Simulation summary

Mg3Cu3S5Se in P3m1; PBEsol; theoretical electronic band gap 0.00 eV
In2SeS in P-6m2; PBE+D3(BJ); c13 12.83 GPa; c33 37.64 GPa; c44 9.15 GPa; VRH Poisson's ratio 0.275
ordered Sn0.75Ge0.25 in P-4m2, -1.6% biaxial strain in the (001) plane; PET-OMAD-S (machine-learned potential); energy difference ΔE with respect to the unstrained lattice 2.970 meV/atom; mean biaxial stress (tension positive) -0.925 GPa
tetragonal Nb4N3, at 4 GPa; PBE; theoretical electronic band gap 0.00 eV [lab value: NbN0.75 (alloy) at ambient pressure: band gap 0 eV (metallic, no gap)]
Ge5Sn in I-4m2; PBEsol; volume 24.7 Å³/atom
Na2CaVF7 in Imma; PBE+U; length of lattice vector a 7.789 Å; b lattice parameter 11.02 Å; c lattice constant 7.779 Å
matlockite-type BaFI, +0.8% uniaxial strain along [100]; PBE+D3 (remark: doubtful); reciprocal of the direction-averaged inverse hole effective mass 0.893 m_0
Fe2CoCu in I4/mmm; BLYP; magnetization M 1.65 μB per atom
PbCdTe2 in R3m; HSE06@PBE; theoretical electronic band gap 1.16 eV
Ru2CoPd in P4/mmm; PBE; density ρ 11.40 g/cc; average nearest-neighbor distance ⟨dNN⟩ 2.588 Å; length of lattice vector a 2.656 Å; c lattice constant 7.584 Å; average distance from the Ru site to its 13 nearest neighbors 2.730 Å
ordered In0.5Al1.5O3 in C2/m; HSE06; theoretical smallest direct gap 5.077 eV
tetragonal calcium titanate, -1.2% biaxial strain in the (001) plane; r2SCAN; strain perpendicular to the (001) plane 0.788 %
Nb2Si3C3Sn2 in P3m1; r2SCAN; theoretical electronic band gap 0.00 eV
marcasite-type osmium diphosphide; r2SCAN; theoretical electronic band gap 0.90 eV [lab value: optical gap 1.2 eV (ceramic, 298 K, approximate, sintered sample, diffuse reflectance)]
VAsCl in Amm2, -2.4% uniaxial strain along [001]; PBE+D3(BJ); theoretical electronic band gap 0.00 eV
Hf5ZrN6 in P2/m; r2SCAN; N(E) within ~0.4 eV of EF 0.290 states/eV per atom